First-principles data

WC predicts that tetragonal TaAgAl (I4mm) has an E_f of -0.07 eV per atom.
DFT-PBEsol gives trigonal Zr4Ge2CN (P-3m1) an E_f of -1.12 eV per atom.